DFT results

[RPBE//r2SCAN+rVV10] (100) HfF₄ with one additional HfF₄ unit, reaction Hf* + 4 F* + 3 Hacac(g) → HfF(acac)3(g) + 3 HF(g) at the added Hf atom (originally bonded to 6 F), 1.52 nm^2 surface supercell (remark: r2SCAN+rVV10 missed its lab check on which materials etch): overall reaction energy per atom removed = 0.85 eV
[rev-vdW-DF2//r2SCAN+rVV10] periodic bulk crystal of Al₂O₃ [R-3c], etch reaction 1/2 Al2O3(s) + 3 HCl(g) + CO(g) → AlCl3(CO)(g) + 1.5 H2O(g) (remark: only r2SCAN+rVV10 has a lab check's verdict): overall reaction energy per atom removed = 0.81 eV